r²SCAN predicts that an O atom (bonded to 3 In and 1 Zn; 2.98 Å from the defect) at interstitial H (charge -1; as a hydroxyl; nearest metals Zn at 2.6 Å, Zn at 2.7 Å, Zn at 2.8 Å, In at 2.9 Å and In at 3.3 Å) in amorphous InGaZnO4 generated with a cooling rate of 270 K/ps (remark: such values missed their lab check; a learned potential made the glass; metals trap two of the electrons, and in HSE06 such forms are almost never as stable as charge +1; includes a lasting rearrangement of the glass) has a ¹⁷O C_Q of -1.84 MHz and an electric-field-gradient (EFG) asymmetry η of 0.89.
r²SCAN predicts that an O atom (bonded to 1 In and 3 Zn; 3.47 Å from the defect) at an O vacancy (charge 0; the missing O was bonded to 1 In and 3 Zn; nearest metals Zn at 1.7 Å, Zn at 1.8 Å, In at 2.0 Å, Zn at 2.4 Å and In at 3.3 Å) in non-crystalline In-Zn oxide of metal composition In:Zn = 1:3 (remark: such values missed their lab check; a learned potential made the glass) has a ¹⁷O C_Q of -1.56 MHz and an electric-field-gradient (EFG) asymmetry η of 0.22.
r²SCAN with semicore states predicts that an O atom (bonded to 2 In and 1 Ga at 1.80 to 2.18 Å) in a-In–Ga–Zn–O with cation ratio In:Ga:Zn = 2:3:1 (quenched, defect-free, sample ID 1) (remark: such values missed their lab check; a learned potential made the glass) has a ¹⁷O C_Q of 4.13 MHz.
LAK on r²SCAN geometries gives an O atom (bonded to 1 Ga and 2 Zn; 1.81 Å from the defect) at interstitial H (charge -1; as a hydroxyl; nearest metals Zn at 2.4 Å, Zn at 2.4 Å, In at 2.7 Å, In at 2.7 Å and Ga at 2.7 Å) in a-In–Ga–Zn–O with cation ratio In:Ga:Zn = 5:1:3 (remark: such values missed their lab check; a learned potential made the glass; it may ionize in a larger cell; metals trap two of the electrons, and in HSE06 such forms are almost never as stable as charge +1) a ¹⁷O C_Q of 4.47 MHz.
HSE06 on r²SCAN geometries gives an O atom (bonded to 2 In, 1 Ga and 1 Zn; 2.38 Å from the defect) at an O vacancy holding one H (charge +1; as H on metal; the missing O was bonded to 1 In, 1 Ga and 1 Zn; nearest metals Ga at 1.6 Å, Zn at 2.0 Å, In at 2.4 Å, Zn at 3.5 Å and Zn at 3.7 Å) in a-In–Ga–Zn–O with cation ratio In:Ga:Zn = 2:1:2 (remark: such values missed their lab check; a learned potential made the glass) a ¹⁷O C_Q of 2.64 MHz.
LAK on r²SCAN geometries predicts that an O atom (bonded to 3 In and 1 Zn at 2.05 to 2.19 Å) in non-crystalline In-Zn oxide of metal composition In:Zn = 5:1 (quenched, defect-free, sample ID 2) (remark: such values missed their lab check; a learned potential made the glass) has a ¹⁷O C_Q of -1.67 MHz.
LAK on r²SCAN geometries gives an O atom (bonded to 3 Ga at 1.85 to 1.93 Å) in non-crystalline In-Ga oxide of metal composition In:Ga = 1:2 (quenched, defect-free, sample ID 2) (remark: such values missed their lab check; a learned potential made the glass) a ¹⁷O C_Q of 4.47 MHz.
HSE06 on r²SCAN geometries predicts that an O atom (bonded to 4 In; 3.04 Å from the defect) at an O vacancy (charge 0; the missing O was bonded to 3 In and 1 Zn; nearest metals Zn at 1.6 Å, In at 1.9 Å, In at 2.5 Å, In at 2.9 Å and In at 3.1 Å) in a-In–Ga–Zn–O with cation ratio In:Ga:Zn = 3:1:2 (remark: such values missed their lab check; a learned potential made the glass; it may ionize in a larger cell) has a ¹⁷O C_Q of -3.57 MHz.
HSE06 on r²SCAN geometries gives an O atom (bonded to 2 Ga and 1 Zn at 1.83 to 1.99 Å) (the lower in coupling of 2 such) in non-crystalline Ga-Zn oxide of metal composition Ga:Zn = 2:1 (quenched, defect-free, sample ID 1) (remark: such values missed their lab check; a learned potential made the glass; the sign means little, as η is near 1) a ¹⁷O C_Q of -5.02 MHz.
HSE06 on r²SCAN geometries predicts that an O atom (bonded to 3 Ga at 1.82 to 1.90 Å) in non-crystalline Ga-Zn oxide of metal composition Ga:Zn = 1:1 (quenched, defect-free, sample ID 2) (remark: such values missed their lab check; a learned potential made the glass) has a ¹⁷O C_Q of 6.16 MHz.
r²SCAN gives an O atom (bonded to 1 In and 2 Ga at 1.90 to 2.14 Å) in amorphous In-Ga oxide (In:Ga = 1:5) (defect-free, quenched sample 1) (remark: such values missed their lab check; a learned potential made the glass) a ¹⁷O C_Q of 4.09 MHz and an electric-field-gradient (EFG) asymmetry η of 0.58.
LAK on r²SCAN geometries predicts that an O atom (bonded to 2 In, 1 Ga and 1 Zn at 1.84 to 2.32 Å) in a-In–Ga–Zn–O with cation ratio In:Ga:Zn = 3:1:1 (quenched, defect-free, sample ID 3) (remark: such values missed their lab check; a learned potential made the glass) has a ¹⁷O C_Q of -2.64 MHz.
LAK on r²SCAN geometries predicts that an O atom (bonded to 3 In; 2.92 Å from the defect) at interstitial H (charge -1; as H on metal; nearest metals Ga at 1.6 Å, In at 2.5 Å, In at 2.7 Å, Ga at 3.2 Å and Ga at 3.3 Å) in a-In–Ga–Zn–O with cation ratio In:Ga:Zn = 3:2:1 (remark: such values missed their lab check; a learned potential made the glass; usually not the lowest form at this charge; includes a lasting rearrangement of the glass) has a ¹⁷O C_Q of 5.80 MHz.
HSE06 on r²SCAN geometries gives an O atom (neighbours Ga at 1.93 Å (which has 4 O), Zn at 2.00 Å (4 O), Zn at 2.00 Å (4 O), In at 2.51 Å (5 O); 2.87 Å from the defect) at an O vacancy (charge +2; the missing O was bonded to 1 In and 2 Zn; nearest metals In at 2.3 Å, Zn at 2.6 Å, Zn at 2.9 Å, Zn at 2.9 Å and Zn at 3.1 Å) in a-In–Ga–Zn–O with cation ratio In:Ga:Zn = 1:3:6 (remark: such values missed their lab check; a learned potential made the glass; the sign means little, as η is near 1) a ¹⁷O C_Q of -2.32 MHz and an electric-field-gradient (EFG) asymmetry η of 0.98.
LAK on r²SCAN geometries gives an O atom (bonded to 3 Ga; 2.39 Å from the defect) at interstitial H (charge -1; as H on metal; nearest metals Ga at 1.5 Å, Ga at 2.9 Å, Ga at 2.9 Å, Ga at 3.0 Å and Ga at 3.3 Å) in amorphous Ga2O3 (remark: such values missed their lab check; a learned potential made the glass; usually not the lowest form at this charge) a ¹⁷O C_Q of 5.54 MHz.
HSE06 on r²SCAN geometries predicts that an O atom (bonded to 1 Ga and 3 Zn; 3.62 Å from the defect) at an O vacancy (charge +2; the missing O was bonded to 4 Zn; nearest metals Zn at 2.2 Å, Zn at 2.6 Å, Zn at 3.0 Å, Ga at 3.1 Å and Zn at 3.2 Å) in non-crystalline Ga-Zn oxide of metal composition Ga:Zn = 1:2 (remark: such values missed their lab check; a learned potential made the glass) has a ¹⁷O C_Q of 2.11 MHz.
r²SCAN gives an O atom (bonded to 2 In and 2 Zn; 2.44 Å from the defect) at interstitial H (charge -1; as a hydroxyl; nearest metals In at 2.5 Å, Zn at 2.6 Å, Ga at 2.6 Å, In at 2.6 Å and In at 3.0 Å) in a-In–Ga–Zn–O with cation ratio In:Ga:Zn = 2:1:1 (remark: such values missed their lab check; a learned potential made the glass; it may ionize in a larger cell; metals trap two of the electrons, and in HSE06 such forms are almost never as stable as charge +1; includes a lasting rearrangement of the glass; the sign means little, as η is near 1) a ¹⁷O C_Q of -1.42 MHz and an electric-field-gradient (EFG) asymmetry η of 0.97.
HSE06 on r²SCAN geometries predicts that an O atom (bonded to 1 Ga and 2 Zn; to 1 In, 1 Ga and 1 Zn without the defect; 2.84 Å from the defect) at interstitial H (charge +1; as a hydroxyl; nearest metals Ga at 2.3 Å, Zn at 2.7 Å, In at 2.7 Å, Ga at 2.9 Å and In at 2.9 Å) in a-In–Ga–Zn–O with cation ratio In:Ga:Zn = 1:3:2 (remark: such values missed their lab check; a learned potential made the glass) has a ¹⁷O C_Q of 4.44 MHz.
LAK on r²SCAN geometries predicts that an O atom (bonded to 4 In at 2.11 to 2.57 Å) in amorphous In-Ga-Zn oxide (In:Ga:Zn = 10:1:1) (defect-free, quenched sample 1) (remark: such values missed their lab check; a learned potential made the glass) has a ¹⁷O C_Q of 1.85 MHz.
HSE06 on r²SCAN geometries predicts that an O atom (bonded to 3 In; 3.92 Å from the defect) at interstitial H (charge -1; as H on metal; nearest metals In at 1.9 Å, In at 1.9 Å, In at 2.6 Å, In at 2.6 Å and In at 3.8 Å) in non-crystalline In2O3 (remark: such values missed their lab check; a learned potential made the glass; usually not the lowest form at this charge) has a ¹⁷O C_Q of 5.66 MHz.
LAK on r²SCAN geometries predicts that an O atom (bonded to 1 In and 2 Ga; 2.61 Å from the defect) at an O vacancy (charge 0; the missing O was bonded to 1 In and 1 Ga; nearest metals Ga at 1.6 Å, In at 1.7 Å, Ga at 2.8 Å, Zn at 3.0 Å and Ga at 3.7 Å) in amorphous In-Ga-Zn oxide (In:Ga:Zn = 1:4:1) (remark: such values missed their lab check; a learned potential made the glass) has a ¹⁷O C_Q of 5.55 MHz.
HSE06 on r²SCAN geometries gives an O atom (neighbours Ga at 1.93 Å (which has 5 O), Zn at 1.93 Å (4 O), In at 2.13 Å (5 O); 3.11 Å from the defect) at an O vacancy holding two H (charge 0; as two H on metals; the missing O was bonded to 4 In; nearest metals In at 2.1 Å, In at 2.2 Å, In at 2.6 Å, In at 2.6 Å and In at 3.3 Å) in a-In–Ga–Zn–O with cation ratio In:Ga:Zn = 4:2:3 (remark: such values missed their lab check; a learned potential made the glass) a ¹⁷O C_Q of 5.14 MHz and an electric-field-gradient (EFG) asymmetry η of 0.24.
r²SCAN predicts that an O atom (bonded to 2 In and 2 Zn; 3.26 Å from the defect) at interstitial H (charge -1; as H on metal; nearest metals Ga at 1.6 Å, Zn at 1.9 Å, Zn at 2.3 Å, In at 3.0 Å and Zn at 3.2 Å) in a-In–Ga–Zn–O with cation ratio In:Ga:Zn = 1:1:2 (remark: such values missed their lab check; a learned potential made the glass; usually not the lowest form at this charge; includes a lasting rearrangement of the glass) has a ¹⁷O C_Q of 2.38 MHz and an electric-field-gradient (EFG) asymmetry η of 0.89.
HSE06 on r²SCAN geometries gives an O atom (bonded to 1 In, 1 Ga and 1 Zn; 3.72 Å from the defect) at an O vacancy holding one H (charge -1; as H on metal; the missing O was bonded to 1 Ga and 2 Zn; nearest metals Zn at 1.6 Å, Zn at 1.7 Å, Zn at 2.1 Å, Zn at 2.2 Å and Zn at 3.3 Å) in a-In–Ga–Zn–O with cation ratio In:Ga:Zn = 1:1:4 (remark: such values missed their lab check; a learned potential made the glass; it may ionize in a larger cell; metals trap two of the electrons, and in HSE06 such forms are almost never as stable as charge +1; includes a lasting rearrangement of the glass) a ¹⁷O C_Q of 5.15 MHz.
r²SCAN gives an O atom (bonded to 2 In and 2 Ga at 1.86 to 2.53 Å) in non-crystalline In-Ga oxide of metal composition In:Ga = 1:1 (quenched, defect-free, sample ID 4) (remark: such values missed their lab check; a learned potential made the glass) a ¹⁷O C_Q of 3.99 MHz and an electric-field-gradient (EFG) asymmetry η of 0.42.